Task: estimate the r2SCAN result for the polar Pca2₁ phase of ZrO2 with 6.25 cat.% Sr and compensating vacancies on 3.12% of O sites (fully relaxed, single Zr30Sr2O62 SQS) (remark: not checked against measurements).
Answer: calculated band-gap energy (counting any defect levels) 4.0 eV

Q: What does HSE06 on r2SCAN+rVV10 geometries give for rhombohedral PbZrO3 (space group R3c)?
A: The calculated band-gap energy is 4.1 eV.